With transition-state theory on r²SCAN+rVV10 (no better than guessing on published processes), we obtain for the initial uptake of HfCl4 after the inhibitor (dimethylamino)trimethylsilane (100 Pa; a full layer wherever it stays) on TiN(111), with a full layer of NH in the places of the next N versus amorphous SiO2 with 4.1 OH per nm² (precursor partial pressure 10 Pa) (remark: this method missed its lab check on sticking probabilities; first steps on ideal surfaces, not a film's selectivity; one patch of a glass that a learned potential made; the slab has a lower form; this approach missed its lab check on selectivity; uptake on SiO2 may be too high) a log10 of the uptake rate on NH-covered TiN over that on SiO2 (150 °C) of 13.7 and a log10 of the uptake rate on NH-covered TiN over that on SiO2 (250 °C) of 12.0. Calculations on gaseous Ga(NEt2)3⁻ (doublet, anion of: tris(diethylamido)gallium) with ωB97X-D3(BJ) yield a zero-point vibrational energy (ZPVE) of 11.312 eV. With r²SCAN, we obtain for interstitial Mo in amorphous HfAl2O5 (charge q = +2, E_F − E_VBM = E_g/2, mean of the per-cell minimum-energy sites) (remark: not checked against measurements; a learned potential made the glass; the glass settled further in some cells) a formation energy in the Mo-rich limit (bulk Mo reference) of 2.32 eV and a solution energy relative to a free Mo atom of -3.30 eV. Calculations on the first transition state in the aqueous oxidation of the Si-Si bond of SiH2(OH)-Si(GeH3)3 (a cluster model of SiGe) by peracetic acid (3 further explicit waters, etchant at 1 mol/L, multistep oxidation; at this point: Si-O forms and 2 H transfers) with ωB97M-V/SMD//B3LYP-D4 yield a WBI of the Si–Si bond to the leaving group of 0.90, an IAO-derived charge of the silicon center of 0.91 e, an IAO charge on the leaving Si of -0.11 e and a Wiberg bond index (WBI) for the incipient Si–O bond of 0.38. Calculations on the bcc-Mo asymmetric 52.2° Σ75 (3 -4 0)/(2 -11 10) grain boundary with F impurities (lowest-energy configuration found, 2.69 solute atoms/nm²) with r²SCAN (remark: not checked against measurements; the solute changed the boundary's structure; a lower structure may exist) yield a per-solute average segregation energy vs. the ground-state site in bulk Mo, negative if bound of -3.48 eV. With ωB97M-V/SMD//B3LYP-D4, we obtain for transition state 3 in the aqueous-phase Zr–O scission of the ZrO2 model cluster ZrF3-OZr(OH)3 by H3PO4 (3 further explicit waters, etchant at 1 mol/L, a path on which the metal first binds the new group; at this point: Zr-O forms) a Wiberg bond index of the Zr–O bond to the leaving group of 0.51, an IAO-derived charge of the zirconium center of 1.95 e, an IAO charge on the leaving O of -0.81 e and a Wiberg bond index (WBI) for the incipient Zr–O bond of 0.04. Calculations on gaseous SiH2I (name: iodosilyl radical) with ωB97X-D3(BJ) yield a Si(center)–H(ligand) distance of 1.484 Å, a Si-I internuclear distance of 2.412 Å, a H–Si–H angle of 111 ° and a H-Si-I bond angle of 109 °. With r²SCAN + one-dimensional multiphonon theory with HSE06 coupling, we obtain for the S_Ge defect in Ge (germanium) (net spin moment: 0 μB for charge +2, 1 μB for charge +1) (remark: other routes probably dominate; such values missed their lab check badly, and real capture can be far faster) a direct multiphonon hole capture cross-section at 300 K, charge state +1 of 2e-20 cm². Calculations on S-site Cl in free-standing 1T-SnS2 single layer with dielectric-dependent range-separated hybrid r²SCAN (remark: a shallow level, mostly set by the cell's size; depends on the cell's size; such values missed their lab check) yield a (+1/0) charge transition level above the VBM of 2.69 eV, a (+1/0) charge transition level below the CBM of 0.90 eV and a Fermi-level position of the +1/0 charge-state transition, with the vacuum level as zero of -5.34 eV. Calculations on an N vacancy near the interface of Si3N4 on the polar faces of GaN (3.3 Å into the GaN from interface 2, the N face, (000-1), of GaN against Si3N4, at a site bonded to 4 Ga) with HISS (remark: one site in one model; the same calculation in HSE06 missed its lab check) yield a Hubbard U of the defect level, U_eff, with q = +2 as the middle charge state of -0.02 eV, a Hubbard U of the defect level, U_eff, with q = +1 as the middle charge state of 2.36 eV and a Hubbard U of the defect level, U_eff, with q = 0 as the middle charge state of 0.08 eV. Calculations on the reaction CoCl* + H* → Co* + HCl* on Co(0001) with r²SCAN+rVV10//rev-vdW-DF2 (remark: the same calculation in rev-vdW-DF2 missed its lab check; probably too high; no saddle, and the path may rise further) yield a peak energy of the proposed reaction pathway with respect to the separately adsorbed reactants of 2.04 eV. Calculations on an O atom (bonded to 3 Ga; 3.75 Å from the defect) at interstitial H (charge -1; as H on metal; nearest metals Ga at 1.5 Å, Ga at 2.5 Å, In at 2.5 Å, Ga at 3.0 Å and Ga at 3.2 Å) in amorphous In-Ga oxide (In:Ga = 1:5) with r²SCAN (remark: such values missed their lab check; a learned potential made the glass; usually not the lowest form at this charge; includes a lasting rearrangement of the glass; the sign means little, as η is near 1) yield an oxygen-17 quadrupolar coupling C_Q of -3.83 MHz and a quadrupolar asymmetry of 0.91. With r²SCAN, we obtain for migration of the Ge_Ga–V_Ga pair in GaP (gallium phosphide) (path: the lowest for long-range travel, charge -2) (remark: not checked against measurements) a lowest eigenvalue of the saddle-point elastic dipole tensor relative to the orientation-averaged ground state (positive for lattice expansion) of -4.2 eV, a second-largest eigenvalue of the migration dipole tensor P_sad − ⟨P_gs⟩, ground state averaged over its orientations, positive sign for dilation of -1.3 eV and a ΔP_max, largest principal elastic dipole of the transition state after subtracting the orientation-averaged ground-state dipole (positive for dilatation of the crystal) of 6.0 eV. Calculations on interstitial Al (Al_i) diffusion in GaN (gallium nitride) (path: the lowest for long-range travel within one plane, charge +1) with r²SCAN (remark: not checked against measurements) yield an E_mig of 1.52 eV. With r²SCAN+rVV10, we obtain for one H2 molecule in TiO2 with an amorphous structure (single-cell bottleneck in a ring containing 5 titanium and 5 oxygen atoms, center-to-nearest-atom distance 1.11 Å in the pristine glass, closest approach 1.98 Å between H and O) (remark: not checked against measurements; a learned potential made the glass; for the intact gas, which may also react with the glass) a bottleneck energy of the easiest permeation path through the glass, relative to the permeant in vacuum of 1.44 eV, an E_a for diffusion (highest transition state on the easiest route through the glass vs. the most stable site) of 1.27 eV and a permeation-barrier zero-point correction ΔE_ZPE of 0.17 eV. Calculations on Si2H6 on clean Ta-terminated θ-TaN(0001) (associative (non-dissociative) adsorption at 1.12 nm⁻²) with r²SCAN+rVV10 (remark: partly dissociated, with a bond stretched by over 18%; the surface is metastable, as it has a lower form; at best metastable, as a reacted form is lower in r2SCAN+rVV10; some Bader basins are ill defined) yield a net Bader charge of the adsorbate of -1.68 e. Calculations on electron attachment to an isolated GeCl2(OH) molecule with dissociation into neutral GeCl2 and the OH⁻ anion with ωB97M-V//ωB97X-D3(BJ) (remark: not checked against measurements) yield a thermodynamic threshold (T = 0 K) of 0.43 eV. Calculations on the dissociation of adsorbed PtI into Pt and I adatoms on Si-terminated PtSi(011) (lattice constants b < a < c) with r²SCAN+rVV10//rev-vdW-DF2 (remark: the same calculation in rev-vdW-DF2 missed its lab check) yield an activation energy from the adsorbed reactant of 0.20 eV. Calculations on the reaction Si-CH3 + CH3OH → Si-OCH3 + CH4 of one molecule with one Si-CH3 bond in carbon-doped oxide (SiCOH) with two CH3 for every three Si (amorphous Si27C18O45H54 model) (one bond chosen for a low TS, 1.83 Å long, coordination 3 O + 1 C at the attacked Si and 3 H + 1 Si at the leaving C, angles to the bond at that C 111°, 111°, 111°) with r²SCAN+rVV10 (remark: this method missed its lab check on reaction energies; the glass is a bond-switching model) yield a ΔE_r (free gas + empty glass → reacted glass + free gaseous byproduct, < 0 if favorable) of -1.24 eV. With r²SCAN + Boltzmann transport with a constant mean free path, we obtain for CaCdSn (P-62m) (r2SCAN structure) (remark: this method missed its lab check; the mean Hall coefficient's sign depends on the scattering that is assumed) a low-field ordinary Hall constant at 295 K for a field applied along the a direction (positive if hole-like) of -50.9 ×10⁻¹⁰ m³/C, an ordinary Hall resistivity per unit field ρ_H/B at 295 K for weak B along c (negative for electron-like conduction) of -53.3 ×10⁻¹⁰ m³/C and a direction-averaged ordinary low-field Hall coefficient R_H at 295 K (negative for electrons) of -51.7 ×10⁻¹⁰ m³/C. With rev-vdW-DF2 with HSE06 band edges, we obtain for the Cr_Ge defect in cristobalite-like germanium diselenide (I-42d) (Δμ_i = 0 for all elements, relative to the elemental phases) (remark: not checked against measurements) a formation energy with the Fermi level at midgap of 0.18 eV and a lowest-formation-energy charge state at midgap of 0.00 e. With PBE0-D3(BJ)//ωB97X-D3(BJ), we obtain for gaseous IrH2F (name: fluorodihydridoiridium) an electronic energy of the triplet state with respect to the singlet state of 0.24 eV. Calculations on W(C2H4)2(CO)4 as a crystalline solid (molecular crystal, space group Aea2, 2 formula units per primitive cell) with rev-vdW-DF2 (remark: this method missed its lab check on differences between like compounds; melting and decomposition are ignored; this method overstates metal-organics' vapor pressures, on average over tenfold; this functional's sublimation energies depend on the pseudopotentials) yield a log10(p_vap/Pa) at -25 °C of 0.0, a log10(p_vap/Pa) at 25 °C of 2.5, a log10(p_vap/Pa) at 75 °C of 4.4 and a T_sub(P_vap = 1 Torr) of 289 K. With RPBE//rev-vdW-DF2, we obtain for the reaction Ti(CH3CH(CH3)O)(NH2)* → Ti(CH3CH(CH3)OH)(NH)* on N/Ti-terminated TiN(100) an activation energy from the adsorbed reactant of 2.23 eV.